{"compound": "rock-salt InSe", "space_group": "Fm-3m", "system": "(001) surface, 8.7 Å film", "method": "vdW-DF-cx", "density of electronic states g(E) within roughly 0.2 eV on either side of the Fermi level [states/eV per atom]": 0.411}